Computed values

ZnNb2Hf2 in I4/mmm, tetragonal / DFT-r2SCAN / calculated E_gap 0.00 eV
Ta2Ni3Ga in P63/mmc / DFT-r2SCAN / average QTAIM charge of Ta 0.93 e / average QTAIM charge of Ni -0.57 e / average QTAIM charge of Ga -0.14 e
Ga7NiLa2 in P-4m2, tetragonal / DFT-r2SCAN / absolute value of eQV_zz/h at the nickel nucleus 4.94 MHz / highest NQR transition frequency for Ni 2.47 MHz
VCrSe4 in P2/m, monoclinic / r2SCAN+rVV10 / elastic stiffness C11 102 GPa / elastic stiffness C12 29.4 GPa / elastic stiffness C13 13.1 GPa / elastic stiffness C22 105 GPa / elastic stiffness C23 13.5 GPa / elastic stiffness C33 41.8 GPa